First-principles data

[MS0] Tl5AgO2S (space group P4/mmm): density of electronic states g(E) within roughly 0.4 eV on either side of the Fermi level = 0.138 states/eV per atom
[HSE06] Zr₃Co₂Cu₃ (space group P31m), neutral V_Zr center, 24-atom cell: density of electronic states g(E) within roughly 0.4 eV on either side of the Fermi level = 0.557 states/eV per atom
[HSE06] Ca₂MgPt₄Sn₃ (space group P4̄m2), neutral Sn_Ca center, 30-atom cell: density of electronic states g(E) within roughly 0.4 eV on either side of the Fermi level = 0.413 states/eV per atom
[PBEsol] Fe₅RhPt₂ (space group I4/mmm), Pd_Rh center, 1 in 4: density of electronic states g(E) within roughly 0.4 eV on either side of the Fermi level = 1.145 states/eV per atom, degree of spin polarisation around EF = -20.09 %, M_tot per cell = 57.36 μ_B, highest spin moment of any atom = 2.758 μ_B
[r2SCAN+D3(BJ)] Zr2Pt4S6AsSe5 (space group Cm), far pair: density of electronic states g(E) within roughly 0.4 eV on either side of the Fermi level = 0.196 states/eV per atom
[r2SCAN+SOC] Sc4Ru2NiGa (space group R-3m), Al substituting for Ga, 1 in 4: density of electronic states g(E) within roughly 0.4 eV on either side of the Fermi level = 0.495 states/eV per atom
[BLYP] SrIr₄Zn₈ (space group C2/m): density of electronic states g(E) within roughly 0.4 eV on either side of the Fermi level = 0.386 states/eV per atom
[PBEsol] Ba₆Ga₅O (space group R3̄c), neutral V_Ga center (4-fold site), 24-atom cell (remark: doubtful: the average over energy may be far from the value at the Fermi level itself, and can even change the other way): density of electronic states g(E) within roughly 0.4 eV on either side of the Fermi level = 0.619 states/eV per atom
[PBEsol] PdAu2In (space group I-4m2): density of electronic states g(E) within roughly 0.4 eV on either side of the Fermi level = 0.356 states/eV per atom
[PBEsol] Nb3W5 (space group Im-3m), neutral H interstitial, 32-atom cell: density of electronic states g(E) within roughly 0.4 eV on either side of the Fermi level = 0.481 states/eV per atom
[PBEsol] HfZrN₂ (space group P6̄m2), neutral V_N center, 48-atom cell: density of electronic states g(E) within roughly 0.4 eV on either side of the Fermi level = 0.280 states/eV per atom
[BEEF-vdW] L10 NiPt, Ga_Pt center, 1 in 16: density of electronic states g(E) within roughly 0.4 eV on either side of the Fermi level = 1.392 states/eV per atom, degree of spin polarisation around EF = -36.33 %, M_tot per cell = 14.62 μ_B, highest spin moment of any atom = 0.670 μ_B